Within GGA-PBE, In2PSb (space group P3m1) (P3m1 order with 12% unlike pairs) is found to have a heat of formation of -0.12 eV/atom.
Within optB86b-vdW, ScAlB2N4 (space group P1, triclinic) (P1 order with 67% unlike pairs) (remark: doubtful: it includes the strain energy of another functional's geometry) is found to have a heat of formation of -1.37 eV/atom.
manganese phosphorus trisulfide (MnPS3) (space group C2/m, monoclinic) was studied in r²SCAN (remark: doubtful: it includes the strain energy of another functional's geometry), where its heat of formation equals -0.69 eV/atom.
Within GGA-PBEsol, SnGe2O6 (space group C2, monoclinic) is found to have a heat of formation of -1.55 eV/atom.